Slack's formula on r2SCAN's elastic constants run on Cs2NaTlF6 [Fm-3m] finished: lattice thermal conductivity at 300 K from the Slack model = 2.0 W m-1 K-1
Slack's formula on r2SCAN's elastic constants run on Ce3Np2O10 [R-3m] finished: lattice thermal conductivity at 300 K from the Slack model = 4.4 W m-1 K-1
Slack's formula on r2SCAN+rVV10's elastic constants run on KAu3S2 [P-3m1] finished: lattice thermal conductivity at 300 K from the Slack model = 0.3 W m-1 K-1
Slack's formula on r2SCAN's elastic constants run on RbPaS3 [Pm-3m] finished: lattice thermal conductivity at 300 K from the Slack model = 6.9 W m-1 K-1
Slack's formula on r2SCAN+rVV10's elastic constants run on tetragonal lead tin fluoride finished: lattice thermal conductivity at 300 K from the Slack model = 0.3 W m-1 K-1
Slack's formula on r2SCAN+rVV10's elastic constants run on Ag3Au5S4 [P-1] finished: lattice thermal conductivity at 300 K from the Slack model = 0.1 W m-1 K-1
Slack's formula on r2SCAN+U's elastic constants run on FeAl2CrO6 [R3] finished: lattice thermal conductivity at 300 K from the Slack model = 28.0 W m-1 K-1
Slack's formula on r2SCAN's elastic constants run on NaCuSe [P4/nmm] finished: lattice thermal conductivity at 300 K from the Slack model = 3.2 W m-1 K-1